DFT results

Task: estimate the r2SCAN result for Y₃VO₇ (space group No. 20) (remark: signs depend on the cell's orientation).
Answer: NLO coefficient d14 0.93 pm/V